Computed values

AgMgCa (Cmcm, orthorhombic) was studied in r2SCAN, where its reflectivity for light of wavelength 450 nm equals 73 %, its reflectivity for light of wavelength 550 nm equals 75 %, its reflectivity for light of wavelength 633 nm equals 77 % and its reflectivity for light of wavelength 650 nm equals 78 %.

Within r2SCAN, GaPd₃Ba₄ (Pmm2, orthorhombic) is found to have a reflectivity for light of wavelength 450 nm of 42 %, a reflectivity for light of wavelength 550 nm of 43 %, a reflectivity for light of wavelength 633 nm of 46 % and a reflectivity for light of wavelength 650 nm of 47 %.

Pd₃Ca₂Sb₂ (C2/m, monoclinic) was studied in r2SCAN, where its reflectivity for light of wavelength 450 nm equals 42 %, its reflectivity for light of wavelength 550 nm equals 42 %, its reflectivity for light of wavelength 633 nm equals 48 % and its reflectivity for light of wavelength 650 nm equals 49 %.

Y₆GeTe₂S₃ (C2/m, monoclinic) was studied in r2SCAN, where its reflectivity for light of wavelength 450 nm equals 28 %, its reflectivity for light of wavelength 550 nm equals 26 %, its reflectivity for light of wavelength 633 nm equals 33 % and its reflectivity for light of wavelength 650 nm equals 34 %.